{"formula": "trigonal BaUZrO6", "sg": "P-31c", "xc": "r2SCAN + spin-orbit coupling", "magnitude of the valence-band spin splitting [meV]": 0.00, "coefficient α of the SOC-induced valence-band spin splitting [eV Å]": 0.00, "spin splitting Δ_CB [meV]": 0.00, "k-linear conduction-band spin-splitting coefficient [eV Å]": 0.00}
{"formula": "trigonal KMgAsI6", "sg": "P312", "xc": "r2SCAN + spin-orbit coupling", "magnitude of the valence-band spin splitting [meV]": 150, "spin splitting Δ_CB [meV]": 79}
{"formula": "trigonal WMo2Se4S2", "sg": "P3m1", "xc": "r2SCAN + spin-orbit coupling", "magnitude of the valence-band spin splitting [meV]": 0.00, "spin splitting Δ_CB [meV]": 18}
{"formula": "monoclinic C10H17Br2N3", "sg": "P21", "xc": "r2SCAN + spin-orbit coupling", "magnitude of the valence-band spin splitting [meV]": 19, "coefficient α of the SOC-induced valence-band spin splitting [eV Å]": 0.13, "spin splitting Δ_CB [meV]": 0.00}